amorphous oxide of Ga and Zn in the atomic ratio 1:1, O atom (bonded to 2 Ga and 1 Zn; 2.88 Å from the defect) at an O vacancy holding one H (charge -1; as H on metal; the missing O was bonded to 2 Ga and 2 Zn; nearest metals Ga at 1.5 Å, Ga at 1.6 Å, Zn at 1.9 Å, Zn at 2.4 Å and Zn at 2.9 Å)
functional: LAK on r²SCAN geometries
remark: such values missed their lab check; a learned potential made the glass; metals trap two of the electrons, and in HSE06 such forms are almost never as stable as charge +1
¹⁷O quadrupolar coupling constant C_Q: 5.25 MHz

CH adsorbed on Rh(211), 1.07 nm² cell
functional: r²SCAN+rVV10//rev-vdW-DF2
remark: the slab's lower magnetic state isn't used
average formation energy per adsorbate with respect to CH4 and H2 gases, 0.9 adsorbates/nm²: 0.50 eV
average formation energy per adsorbate with respect to CH4 and H2 gases, 3.7 adsorbates/nm²: 0.57 eV
average formation energy per adsorbate with respect to CH4 and H2 gases, 5.6 adsorbates/nm²: 0.59 eV
average formation energy per adsorbate with respect to CH4 and H2 gases, 7.5 adsorbates/nm²: 0.71 eV
average formation energy per adsorbate with respect to CH4 and H2 gases, 9.4 adsorbates/nm²: 0.87 eV
average formation energy per adsorbate with respect to CH4 and H2 gases, 11.2 adsorbates/nm²: 0.98 eV

SiO2/Si(110) interface, Si dangling bond (backed by three Si, a centre of the Pb family) near the interface, 0.9 Å into the Si from interface 1, total charge 0, reaction: Si• + NH3 → Si-NH2 + H
functional: RPBE
remark: one path at one site in one model; the released atom ends up bonded, not free; an end point may not be fully relaxed; more than one step, with one saddle converged; the path dips below its start; not checked against measurements
forward reaction barrier: 0.63 eV

CH2CH* → C2H2* + H* on Mo(111)
functional: optB88-vdW//rev-vdW-DF2
remark: the same calculation in rev-vdW-DF2 missed its lab check
activation energy (Ea) relative to the adsorbed reactant state: 0.41 eV

gaseous Si(CH2Ph)F3, name: (benzyl)trifluorosilane
functional: r²SCAN-D4//ωB97X-D3(BJ)
remark: not checked against measurements
VIE: 8.90 eV
adiabatic ionization energy: 8.60 eV

a free-standing (101) film of 8 cation layers cut from polar orthorhombic (Pca21) HfO2, polar axis c, with 5 H2O taken up on each face per 36 Å² cell
functional: PBEsol on r²SCAN+rVV10 geometries
remark: not checked against measurements; includes the effect of the field from its faces' net charge; it may have no barrier to the lower form; only metastable
slab energy in excess of the bulk crystal and free H2O at 0 K, divided by the total area of both surfaces: -0.670 J/m²
E_rel w.r.t. monoclinic P21/c bulk and H2O(g) at 0 K: -130.4 meV per cation

gas-phase reaction Se(vinyl)2 → Se(vinyl) + vinyl
functional: a collision-limit estimate on ωB97M-V//PBE0-D3(BJ)
remark: not checked against measurements
upper bound on log10(k∞/s⁻¹) at 200 °C: -13.8
upper bound on log10(k∞/s⁻¹) at 300 °C: -8.1
upper bound on log10(k∞/s⁻¹) at 400 °C: -4.1

P-substituted SiGe (F-43m, 0.926% P occupancy on the Ge site, 2.2×10²⁰ cm⁻³), ordered alloy, periodic array of neutral dopants, at the undoped r2SCAN lattice, no spin-orbit coupling
functional: TASK on r²SCAN geometries
remark: the same calculation in HSE06 missed its lab check
calculated change in the gap between the host-like VBM and CBM on doping: -0.017 eV

silicon, Pt–C defect pair (Pt_Si–C_i), charge -1, spin 1/2, about Cs symmetry, nucleus: Si with 4 Si at 2.33 to 2.37 Å, 3.29 Å from the atom with the most spin, mean of 2 alike
functional: HSE06
remark: the isotropic part lacks core polarization
Si-29 contact hyperfine constant: -51.8 MHz
b(²⁹Si) (A∥ = a + 2b): -5.28 MHz

tetragonal (P42/nmc) Hf0.5Zr0.5O2 with La on 12.5% of the cation sites and F on 6.25% of the anion sites, stress-free, one quasi-random Hf14Zr14La4O60F4 cell
functional: LDA
remark: not checked against measurements; the tetragonal cell is distorted, and is tetragonal only on average
calculated bandgap energy (counting any defect levels): 4.02 eV

Cu monomer at a B step, the kind with triangular microfacets, on Cu(111)
functional: transition-state theory on RPBE with r²SCAN+rVV10's prefactor
remark: the same calculation in r2SCAN+rVV10 missed its lab check on barriers
downhill hop rate across the step edge, per path, 25 °C: 360000 s⁻¹
downhill hop rate across the step edge, per path, 100 °C: 8.2e+06 s⁻¹
downhill hop rate across the step edge, per path, 250 °C: 2.9e+08 s⁻¹
downhill hop rate across the step edge, per path, 400 °C: 2.1e+09 s⁻¹

silicon nitride wet-etch step in which H2O cleaves the Si-N bond of the model cluster Si(NHSiH3)(OH)2-NHSiH3 in aqueous solution, 3 further explicit waters, in pure water, associative path
functional: PBE0-D3(BJ)/SMD//B3LYP-D4
remark: this method missed its lab check; the change with temperature is unreliable; ωB97M-V's Si-N barriers are far below those from measured etch rates
log10 of the pseudo-first-order Eyring rate constant per bond in s⁻¹ at 80 °C in pure water: -1.7
log10 of the pseudo-first-order Eyring rate constant per bond in s⁻¹ at 160 °C in pure water: -1.0

non-crystalline InGaZnO4, O atom (bonded to 3 Ga; 2.86 Å from the defect) at interstitial H (charge +1; as a hydroxyl; nearest metals Ga at 2.4 Å, Ga at 2.7 Å, Zn at 2.7 Å, Ga at 2.8 Å and Ga at 3.2 Å)
functional: r2SCAN
remark: such values missed their lab check; a learned potential made the glass; includes a lasting rearrangement of the glass
¹⁷O quadrupolar coupling constant C_Q: 5.33 MHz
η (EFG): 0.15

splitting of surface-bound Si2H6 into 2 surface-bound SiH3 fragments on ruthenium(0001) with a pre-existing oxygen coverage of 11.8 atoms per nm², 1.02 nm² cell
functional: RPBE//rev-vdW-DF2
remark: not checked against measurements; it may split as it lands
reaction energy with each species adsorbed separately: -0.73 eV

the gas-phase ion-pair formation e⁻ + ZrCl4(AsH3) → ZrCl4⁻ + AsH3⁺ + e⁻
functional: PBE0-D3(BJ)//ωB97X-D3(BJ)
remark: not checked against measurements
thermochemical threshold at 0 K: 8.45 eV

amorphous In-Ga-Zn-O (In:Ga:Zn = 4:2:3), In atom (bonded to 5 O; to 6 O without the defect; 2.16 Å from the defect) at an O vacancy holding one H (charge -1; as H on metal; the missing O was bonded to 3 In and 1 Zn; nearest metals In at 1.9 Å, In at 2.2 Å, In at 2.2 Å, In at 2.4 Å and Zn at 2.9 Å)
functional: r2SCAN
remark: not checked against measurements; a learned potential made the glass; it may ionize in a larger cell; metals trap two of the electrons, and in HSE06 such forms are almost never as stable as charge +1; without the cell's charged background, about 0.2 eV higher per unit of positive charge; with the core hole its sign may differ
initial-state In 1s core-level binding energy shift relative to the In average in the defect-free film: 0.33 eV
defect-induced initial-state shift in the In 1s binding energy of the same atom: 0.64 eV

CH2CNH on Ni/Si-terminated NiSi(111)
functional: optB88-vdW//rev-vdW-DF2
remark: the same calculation in rev-vdW-DF2 missed its lab check
Ead (negative = bound): -2.61 eV
formation energy relative to CH4(g), NH3(g) and H2(g): 1.62 eV

aniline adsorbed on bare θ-TaN(0001), ending in Ta, coverage 1.12 per nm², intact
functional: r²SCAN+rVV10
remark: the surface is metastable, as it has a lower form
Q_Bader(adsorbate), net: -2.11 e
work function change upon adsorption: -1.65 eV

reaction CoCp2(g) + AlI3(g) + 5 H2(g) → CoAl(s) + 2 CH3CHCH2(g) + 2 C2H4(g) + 3/2 I2(g)
functional: ωB97M(2) with measured sublimation enthalpies and rev-vdW-DF2's formation energy of the solid
remark: the same calculation in ωB97M-V missed its lab check
enthalpy change of the reaction at 298 K: 1.55 eV

non-crystalline Ga2O3, Ga atom (neighbours O at 1.87, 1.89, 1.89, 1.91 and 2.16 Å; nearest metal Ga at 2.80 Å; 4.59 Å from the defect) at an O vacancy (charge +1; the missing O was bonded to 3 Ga; nearest metals Ga at 1.7 Å, Ga at 2.3 Å, Ga at 3.1 Å, Ga at 3.3 Å and Ga at 3.6 Å)
functional: r2SCAN
remark: a learned potential made the glass; this form is never the stable one in HSE06
s-projected atomic spin population (PAW sphere): 0.002 electrons
np↑ − np↓ within the atomic PAW sphere: 0.002 electrons
on-site d spin population (PAW sphere): 0.001 electrons

ruthenium monosilicide in #221, V_Ru–B complex, B next to 2 Si and 4 Ru, host Si displaced off the lattice sites, including the vacancy's formation, B taken from B2H6 with release of H2, removed Ru referred to the pure element
functional: r²SCAN+rVV10 on rescaled r²SCAN geometries
remark: not checked against measurements
solution energy without ZPE correction: 4.21 eV
dissolution energy with r2SCAN zero-point correction: 3.89 eV

SiI2CH3* on the Si-terminated hexagonal MoSi2(10-11) surface
functional: RPBE//rev-vdW-DF2
remark: the same calculation in rev-vdW-DF2 missed its lab check; the surface itself rearranges
E_f (vs. CH4(g), SiH4(g), HI(g), H2(g)): -0.91 eV

amorphous In-Ga-Zn-O (In:Ga:Zn = 2:2:1), O atom (neighbours Zn at 1.94 Å (which has 4 O), In at 2.14 Å (6 O), In at 2.22 Å (5 O), Ga at 2.24 Å (5 O)), defect-free, quenched sample 1, 1 eV broadening, energy scale calibrated to ZnO's measured peak
functional: LAK with a full core hole on r²SCAN geometries
remark: such values missed their lab check; a learned potential made the glass
photon energy at which the O K-edge absorption cross section first reaches 0.25 Mb: 531.58 eV
O K-edge XAS intensity-weighted average energy (IWAE, 528–548 eV): 538.17 eV
E_peak (O K-edge XAS, peak 1 of 4): 533.5 eV
O K-edge NEXAFS peak energy (2nd peak out of 4): 536.6 eV
O K-edge XAS peak energy E_peak (3rd of 4): 539.6 eV
O K-edge NEXAFS peak position (4th of 4): 544.4 eV

gaseous InMe2Cl, name: chlorodimethylindium
functional: binary-encounter-Bethe (BEB) theory on Hartree-Fock orbitals with an ωB97M-V threshold
remark: not checked against measurements
electron-impact ionisation rate coefficient for Maxwellian electrons at kT = 2 eV: 3e-16 m³/s
electron-impact ionisation rate coefficient for Maxwellian electrons at kT = 3 eV: 2.6e-15 m³/s
electron-impact ionisation rate coefficient for Maxwellian electrons at kT = 5 eV: 1.7e-14 m³/s
electron-impact ionisation rate coefficient for Maxwellian electrons at kT = 10 eV: 9.1e-14 m³/s

a shorted capacitor of tetragonal (P4mm) BaTiO3 (001) between Fe(001) electrodes, 17 cation planes thick, ending in TiO2, bcc Fe strained to fit the film, abrupt single-domain model
functional: r²SCAN+rVV10
remark: not checked against measurements; carriers spilled into the film in r2SCAN+rVV10, so barriers and fields reflect a pinned band edge, not the interface
zero-field polarization Pz of the local structure in the middle of the film: 30.8 μC/cm2
D-field in the middle of the film: 30.4 μC/cm2

amorphous In-Ga-Zn-O (In:Ga:Zn = 1:3:6), O atom (bonded to 1 In, 1 Ga and 1 Zn; 2.84 Å from the defect) at an O vacancy holding two H (charge +2; as one H on metal and a hydroxyl; the missing O was bonded to 1 Ga and 3 Zn; nearest metals Ga at 1.8 Å, Zn at 2.1 Å, Zn at 2.3 Å, Zn at 2.8 Å and Zn at 3.3 Å)
functional: LAK on r²SCAN geometries
remark: such values missed their lab check; a learned potential made the glass; the structure isn't a minimum in HSE06
¹⁷O quadrupolar coupling constant C_Q: 5.03 MHz

amorphous In-Ga-Zn oxide (In:Ga:Zn = 5:1:3), H atom (neighbours In at 1.89 Å (which has 4 O), In at 2.06 Å (5 O); nearest O at 2.80 and 2.85 Å) at an O vacancy holding one H (charge +1; as H on metal; the missing O was bonded to 2 In and 1 Zn; nearest metals In at 2.1 Å, In at 2.1 Å, Zn at 2.2 Å, In at 3.2 Å and Zn at 3.2 Å)
functional: LAK on r²SCAN geometries
remark: such values missed their lab check, which had only other elements; a learned potential made the glass
NQCC C_Q for ²H: 0.050 MHz
η (EFG): 0.26

bare TiN(100) surface, Cl atom (bonded to Ti of the surface) of the adsorbed product of the step HfCl4 → HfCl3* + Cl*, coverage 0.86 per nm²
functional: r²SCAN+rVV10
remark: the program warned about the relaxation's electronic state; the product may have lower forms
d(Cl–Ti_surf): 2.35 angstrom
perpendicular height above the outermost heavy atom of the adsorbate-free substrate: 2.4 angstrom

HCN adsorbed on the Co (0001) facet
functional: rev-vdW-DF2
minimum adsorbate–surface C–Co distance: 2.04 angstrom
minimum adsorbate–surface N–Co distance: 1.89 angstrom
C–H bond length in the adsorbate: 1.10 angstrom
C–N bond length in the adsorbate: 1.32 angstrom

aqueous cleavage of the Si-Si bond of Si(SiH3)(PH2)(OH)-SiH3 (a cluster model of silicon with phosphorus) by HF2⁻, 3 further explicit waters, etchant at 1 mol/L, associative path
functional: PBE0-D3(BJ)/SMD//B3LYP-D4
remark: this method missed its lab check; the change with temperature is unreliable
log10 k (Eyring, per bond, k in s⁻¹, 80 °C, 1 M etchant): -0.5

tetragonal (P42/nmc) ZrO2:Co with Co at a cation-site fraction of 3.12% and compensating V_O at an O-site fraction of 1.56%, stress-free, one quasi-random Zr31CoO63 cell
functional: r²SCAN+rVV10
remark: this method missed its lab check
energy above the polar orthorhombic phase (Pca2_1): 15.3 meV per formula unit

clean α-Al2O3(0001), surface Al atom (bonded to 3 O, and to O of the adsorbate; 0.3 Å above the adsorbate-free surface's top heavy atom) beside intact adsorbed HCOOH, coverage 0.73 per nm²
functional: HSE06 ΔSCF on r²SCAN+rVV10 geometries
remark: at best metastable, as a reacted form is lower
Al 2p3/2 CLS relative to the substrate component: 0.02 eV